Calculated properties

| Formula | Space group | Case | Functional | Remark | Result |
|---|---|---|---|---|---|
| Au7Sn | Fm-3m | - | LAK | - | density of states within about 0.2 eV of the Fermi level 0.292 states/eV per atom |
| La1 Pt1 Sn1 | P-6m2 | under biaxial strain of -3.6% in the (11-20) plane | hybrid DFT (HSE06) | - | density of states within about 0.2 eV of the Fermi level 0.283 states/eV per atom; mean Fermi velocity 6.612 10⁵ m/s; mean in-plane stress, positive in tension -4.702 GPa |
| Au5 In1 | P-6m2 | - | DFT-PBEsol | - | density of states within about 0.2 eV of the Fermi level 0.294 states/eV per atom; Drude plasma energy (mean over directions) 7.520 eV; Drude plasma energy (in the basal plane) 7.232 eV; Drude plasma energy (along c) 8.067 eV; resistivity times mean free path, ρλ (mean over directions) 10.58 10⁻¹⁶ Ω m²; resistivity times mean free path, ρλ (in the basal plane) 10.60 10⁻¹⁶ Ω m² |
| ZrO | P-62m | on the lattice of TiO | BLYP | - | density of states within about 0.2 eV of the Fermi level 0.052 states/eV per atom |
| S4 Se2 Ti3 | C2/m | under 4 GPa | DFT (LDA) | - | density of states within about 0.2 eV of the Fermi level 0.265 states/eV per atom |
| Sr2IrGa | R3m | - | WC+SOC | - | density of states within about 0.2 eV of the Fermi level 0.690 states/eV per atom |
| Mo2 Nb1 Se2 Te4 | P-6m2 | - | optB88-vdW | - | density of states within about 0.2 eV of the Fermi level 0.509 states/eV per atom |
| C1 N2 V6 | P-31m | - | DFT-PBEsol | - | density of states within about 0.2 eV of the Fermi level 0.530 states/eV per atom; shear modulus (Hill average) 141.4 GPa; Young's modulus (Hill average) 363.2 GPa; elastic constant C11 471.4 GPa; elastic constant C12 185.0 GPa; elastic constant C13 188.9 GPa |
| Al2 Mo1 Ru3 | Cmmm | - | DFT (LDA) | - | density of states within about 0.2 eV of the Fermi level 0.368 states/eV per atom |
| Pd1 Sc1 Sn1 | F-43m | - | WC | - | density of states within about 0.2 eV of the Fermi level 0.948 states/eV per atom; mean Fermi velocity 3.347 10⁵ m/s |
| Cu1 Pd1 Sr2 | R3m | - | AM05 | - | density of states within about 0.2 eV of the Fermi level 0.665 states/eV per atom; mean Fermi velocity 4.667 10⁵ m/s |
| NbCo2B4 | Immm | - | hybrid DFT (HSE06) | - | density of states within about 0.2 eV of the Fermi level 0.187 states/eV per atom |
| La2 Mn1 O4 | I4/mmm | - | DFT (r2SCAN) | not the ground state | density of states within about 0.2 eV of the Fermi level 0.333 states/eV per atom; spin polarisation near the Fermi level -81.02 %; largest spin moment on one atom 3.892 μB |
| Ag1 W1 Zn2 | P4/mmm | - | r2SCAN+SOC | - | density of states within about 0.2 eV of the Fermi level 0.306 states/eV per atom |
| Pt5Ag | P4/mmm | - | HSE12 | - | density of states within about 0.2 eV of the Fermi level 0.759 states/eV per atom |
| Ni5 Ta1 | Cmmm | - | PBEsol+SOC | - | density of states within about 0.2 eV of the Fermi level 0.787 states/eV per atom |
| Cd3Sn2SeTe4 | I4mm | - | hybrid DFT (HSE06) | - | density of states within about 0.2 eV of the Fermi level 0.117 states/eV per atom |
| ordered ScTe<sub>0.5</sub>Se<sub>1.5</sub> | P-4m2 | - | hybrid DFT (HSE06) | - | density of states within about 0.2 eV of the Fermi level 0.181 states/eV per atom |
| V4NbGe4 | I4/m | - | WC | - | density of states within about 0.2 eV of the Fermi level 0.877 states/eV per atom |
| Au2 In1 Sb2 Sn1 | P-4m2 | - | DFT-PBEsol | doubtful | density of states within about 0.2 eV of the Fermi level 0.530 states/eV per atom |
| RhPt2Zn | Cmmm | -1.5% biaxial strain in the (001) plane | OFR2 | - | density of states within about 0.2 eV of the Fermi level 0.773 states/eV per atom; mean Fermi velocity 5.028 10⁵ m/s; mean in-plane stress, positive in tension -6.759 GPa |
| rammelsbergite (nickel diarsenide) | Pnnm | - | DFT-PBEsol | - | density of states within about 0.2 eV of the Fermi level 0.389 states/eV per atom; Drude plasma energy (mean over directions) 4.450 eV |
| Au1 La2 Rh3 | R-3m | keeping the La<sub>2</sub>Rh<sub>3</sub>Ni lattice | DFT (r2SCAN) | - | density of states within about 0.2 eV of the Fermi level 0.569 states/eV per atom; Drude plasma energy (mean over directions) 3.975 eV; Drude plasma energy (in the basal plane) 3.963 eV; Drude plasma energy (along c) 3.999 eV; resistivity times mean free path, ρλ (mean over directions) 13.75 10⁻¹⁶ Ω m²; resistivity times mean free path, ρλ (in the basal plane) 13.68 10⁻¹⁶ Ω m² |
| Cu1 Lu1 Ni1 Zn1 | R3m | - | hybrid DFT (HSE06) | - | density of states within about 0.2 eV of the Fermi level 0.430 states/eV per atom; mean Fermi velocity 7.124 10⁵ m/s |